First-principles data

compound  system  functional  remark  Gibbs energy of the product complex relative to the separated reactants (25 °C) [kJ/mol]
aqueous-phase scission of the silicon–germanium bond in Si(OH)3-Ge(SiH3)3 (a molecular model for SiGe) by HF  microsolvated by 3 extra waters, 1 mol/L etchant, associative route  r²SCAN-D4/SMD//B3LYP-D4  this method missed its lab check  -85.6
Ge-O cleavage reaction in the wet etch of Ge silicate by aqueous HF2⁻ (model cluster GeF3-OSi(OH)3)  microsolvated by 3 extra waters, 1 mol/L etchant, associative route  ωB97M-V/C-PCM//B3LYP-D4  this method missed its lab check  -99.6
aqueous-phase scission of the titanium–oxygen bond in TiF3-OTi(OH)3 (a molecular model for TiO2) by H3PO4  plus 3 explicit H2O, etchant conc. 1 M, route beginning with attachment of the incoming group to the metal  r²SCAN-D4/SMD//B3LYP-D4  this method missed its lab check; includes the metal's uptake of water; the metal may hold too few waters; forms with a further bridge, which can be much lower, were left out  -37.5
Si-N cleavage reaction in silicon nitride wet etching by aqueous H2PO4⁻ (model cluster Si(NHSiH3)2(NH2)-NHSiH3)  microsolvated by 3 extra waters, 1 mol/L etchant, associative route  LC-ωPBE-D3(BJ)/SMD//B3LYP-D4  this method missed its lab check  -21.0